MACE-MPA-0 (machine-learned potential) run on Re₂MoO₉ (P4/mmm) finished: VRH shear modulus G = 111.3 GPa, modulus of elasticity (Hill average) = 283.1 GPa, single-crystal elastic constant C11 = 550.5 GPa, single-crystal elastic constant C12 = 39.38 GPa, single-crystal elastic constant C13 = 34.47 GPa, single-crystal elastic constant C33 = 546.3 GPa
GGA-PBEsol run on NaLiCl₂ (P4/mmm) finished: bulk modulus B_0 = 30 GPa